Simulation summary

With r²SCAN, we obtain for orthorhombic Ba₄P₂O [Cmce] a heat of formation of -1.69 eV per atom.
Calculations on uzonite (As₄S₅) with HSE06+D3 yield a heat of formation of -0.13 eV per atom.
Calculations on monoclinic CsLi₂(OH)₃ [P2₁/m] with HSE yield a heat of formation of -1.52 eV per atom.
With r²SCAN+U, we obtain for trigonal PbMn₂O₆ [P-31m] a heat of formation of -1.61 eV per atom.
Calculations on monoclinic Ca₃SiBr₂ [C2/m] with r²SCAN yield a heat of formation of -1.40 eV per atom.
With r²SCAN, we obtain for Ag3Hf2F14 [C2/m] a heat of formation of -2.77 eV per atom.
With r²SCAN, we obtain for InSb a heat of formation of -0.25 eV per atom. Measurements on InSb (F-43m) find a formation enthalpy of -7.44 kcal/mol, or -0.161 eV/atom (298 K).
Calculations on orthorhombic perovskite ScCrO₃ with r²SCAN+U yield a heat of formation of -3.14 eV per atom.